| Compound | Space group | Method | Lowest zone-center optical phonon frequency (negative if imaginary) [1/cm] |
|---|---|---|---|
| RbMgCrF6 | P312 | PBEsol | 78.98 |
| Fe2MnTi | #123 | MACE-MPA-0 (machine-learned potential) | 155.6 |